{"compound": "hafnium silicate", "space_group": "No. 14", "method": "r2SCAN", "crystallographic density D_x [g/cc]": 7.30, "energy relative to competing phases [meV per atom]": 194, "cohesive energy (E_coh) [eV/atom]": 6.99, "measured": "HfSiO4 (hafnon, zircon type, I41/amd): density = 7 g/cm³"}
{"compound": "cobalt copper silicide Co3Cu2Si", "space_group": "No. 11", "method": "r2SCAN", "remark": "the magnetic order is undecided", "maximum local magnetic moment [Bohr magnetons]": 2.02, "saturation magnetisation μ_0M_s [T]": 0.80, "absolute value of the spin polarization at E_F [%]": 42, "FM stabilisation energy against the most favourable competing order [meV per magnetic atom]": 0.0}
{"compound": "CoPt2Sn3 intermetallic", "space_group": "No. 194", "system": "(10-10) surface", "method": "r2SCAN", "WF [eV]": 4.37}
{"compound": "HoHfPt6 intermetallic", "space_group": "No. 123", "method": "r2SCAN", "mean atomic volume [Å³/atom]": 16.5}
{"compound": "molybdenum technetium zinc silicide Mo9Tc11Zn3Si37", "space_group": "No. 99", "system": "no spin", "method": "r2SCAN", "formation enthalpy [eV/atom]": -0.46}
{"compound": "Sr2Al2S5", "space_group": "P41212", "system": "Fe on Al's site", "method": "the study of a defect (r²SCAN, against HSE06's band edges)", "defect formation energy E_f (E_F at midgap, most favorable chemical potentials) [eV]": 0.18}
{"compound": "PbVO3", "space_group": "P4mm", "system": "(110) surface", "method": "r2SCAN", "surface energy [J m-2]": 0.74}
{"compound": "ordered ZrSe1.5S1.5", "space_group": "No. 11", "method": "r2SCAN", "crystallographic density D_x [g/cc]": 4.58, "energy relative to competing phases [meV per atom]": 24, "cohesive energy (E_coh) [eV/atom]": 4.79}